NiSe (space group R-3m), Cu substituting for Ni, 1 in 14 | r2SCAN+D3(BJ) | substitution energy E$_{sub}$ 0.37 eV
TiHfCN (space group Pmm2), Sn at the Ti position (Sn$_\text{Ti}$) (next to 2 C and 4 N), 1 in 8 | r2SCAN+SOC (remark: doubtful: it includes the strain energy of another functional's geometry) | substitution energy E$_{sub}$ 5.93 eV
2H-copper(I) aluminate, P at the O position (P$_\text{O}$), 1 in 16 | WC (remark: doubtful: it includes the strain energy of another functional's geometry) | substitution energy E$_{sub}$ 7.57 eV
TiV$_{2}$N (space group P4/nmm), Hf at the Ti position (Hf$_\text{Ti}$), 1 in 8 | HSE | substitution energy E$_{sub}$ 0.39 eV